DFT results

formula & symmetry & case & functional & remark & result \\
\hline
AlMe2(OiPr) adsorbed on bare Si(100), with buckled dimers (p(2×2)) & - & undissociated, 0.85 molecules/nm² & HSE06-D3//r2SCAN+rVV10 & the same calculation in r2SCAN+rVV10 missed its lab check; counts from the monomer, though the vapour can be largely dimers; at best metastable, as a reacted form is lower in r2SCAN+rVV10 & adsorption energy (negative if bound) -2.95 eV \\
4H-silicon carbide & P6$_{3}$mc & O–B complex (O$_{\mathrm{i}}$–B$_{\mathrm{C}}$), 4H polytype, charge +2, spin 1/2, on the quasi-cubic site of C, about Cs symmetry, nucleus: Si with 4 C at 1.85 to 1.89 Å, 4.46 Å from the atom with the most spin, mean of 2 alike & r2SCAN on HSE06 geometries & the isotropic part lacks core polarization & isotropic ²⁹Si hyperfine coupling a -5.68 MHz; axial ²⁹Si hyperfine coupling b (A∥ = a + 2b) -2.23 MHz \\